Computed values

## cubic GaP, Pd-on-Ga substitution, overall spin moment 3 μB when the defect charge is 0, 2 μB when it is -1
DD-r²SCAN results
remark: the spin is unsure; such values missed their lab check
vertical emission energy for recombination of a conduction band electron with the defect in charge state 0: 1.33 eV
vertical photoionization energy for electron emission from charge state -1: 1.71 eV
vertical emission energy for radiative capture of a hole by the defect in charge state -1: 0.65 eV
Franck-Condon photoionization energy for hole release from charge 0: 1.02 eV

## aqueous etching of the Hf-O bond in a Hf(OH)3-OZr(OH)3 cluster modelling doped or mixed HfO2 by anionic HF2⁻, 3 additional explicit H₂O, etchant at 1 mol L⁻¹, path starting with binding of the new group at the metal center
ωB97M-V/SMD//B3LYP-D4 results
remark: this method missed its lab check; includes the metal's uptake of water; the metal may hold too few waters; forms with a further bridge, which can be much lower, were left out
electronic energy ΔE of transition state 1 (hydrogen transfer and Hf–F bond formation) referenced to the free reactants: -145.8 kJ mol⁻¹
electronic energy ΔE of intermediate 1 (bond unbroken, new ligand other than H₂O on the metal centre) with respect to the free reactants: -224.8 kJ mol⁻¹
Eel(TS2, Hf–F forming) − Eel(separated reactants): -185.7 kJ mol⁻¹
relative electronic energy of TS3 (Hf-O scission, separated reactants set to zero): -201.8 kJ mol⁻¹